{"formula": "ErAcO3", "sg": "Pnma", "xc": "r2SCAN shifted to the HSE06 gap", "refractive index along the a axis at 589 nm": 2.02, "refractive index at 589 nm for light polarized along b": 2.00, "real part of the refractive index for E ∥ c at 589 nm": 2.03}